DFT results

| Crystal | Symmetry | Case | Functional | Remark | Result |
|---|---|---|---|---|---|
| LaInSe2 | Amm2, #38 | p-type transport | r2SCAN + spin-orbit coupling | The undoped crystal's own electrons and holes change the coefficient by 10 μV/K or more up to 10¹⁸ per cm³ at 300 K, up to 10¹⁹ at 600 K and up to 10²⁰ at 900 K, and the second set's often at heavier doping and lower temperature too. Those values hang on the gap, and on giving electrons and holes the same relaxation time. r2SCAN usually makes a gap too narrow. HSE06 gives these bands a gap of 0.32 eV | Seebeck coefficient at 900 K (doping 1e+18 per cm³) 64 μV/K; Seebeck coefficient at 900 K (doping 1e+19 per cm³) 100 μV/K; Seebeck coefficient at 900 K (doping 1e+20 per cm³) 169 μV/K |
| Ba2P2S6 (barium hexathiodiphosphate(IV)) | P21/c, #14 | electrons in the conduction band | r2SCAN + spin-orbit coupling | - | Seebeck coefficient at 900 K (doping 1e+18 per cm³) -751 μV/K; Seebeck coefficient at 900 K (doping 1e+19 per cm³) -553 μV/K; Seebeck coefficient at 900 K (doping 1e+20 per cm³) -354 μV/K; Seebeck coefficient at 900 K (doping 1e+21 per cm³) -158 μV/K |